We ran PBEsol+DMFT on Cr substituting for Ge in α-GeTe [R3m] (6.25% Cr) and found that its maximum long-time d-shell magnetic moment in the paramagnetic phase is 4.355 μ_B and its instantaneous d-shell moment (maximum over sites) is 4.436 μ_B.